Compound  Symmetry  System  Method  Remark  Largest shift of a host atom [Å]
KSO₄  P1̄, triclinic  neutral point defect Oᵢ, cell size N_atoms = 24  r²SCAN  -  0.925
Al₁₂Mo₂NbTi  I4/mmm, tetragonal  neutral point defect Nᵢ, cell size N_atoms = 32  r²SCAN  -  0.078
Mg14AgIn  P4/mmm  neutral N interstitial, 32-atom cell  r²SCAN  -  0.128
Cu2MnGeS4  Pmn21  neutral H interstitial, 32-atom cell  r²SCAN  -  0.484
BiSn₂In₉  P4/mmm, tetragonal  neutral point defect Cᵢ, cell size N_atoms = 24  r²SCAN  doubtful: the cells may differ in a second way, such as a distortion that only some of them made, so their differences needn't come from the stated change  0.712
Cu₂ScLuO₂Se₂  P4mm, tetragonal  neutral point defect Hᵢ, cell size N_atoms = 32  PBEsol  -  0.353
AlBP2  Pmn21  neutral Al interstitial, 32-atom cell  r²SCAN  -  3.240
Pd₅YCaSi₂  P4/mmm, tetragonal  neutral point defect V_Pd (12-fold site), cell size N_atoms = 36  r²SCAN  -  0.176
In3GaAl2P6  Cm  neutral Cu interstitial, 36-atom cell  r²SCAN  -  0.075
Pd₄RuTi₃  P4/mmm, tetragonal  neutral point defect Oᵢ, cell size N_atoms = 32  r²SCAN  -  0.293
Pd₄Sr₂P₃Sb  P4̄m2, tetragonal  neutral point defect Hᵢ, cell size N_atoms = 30  r²SCAN  -  0.518
Y8As3Te4Se  R-3m  neutral Y interstitial, 32-atom cell  r²SCAN  -  0.422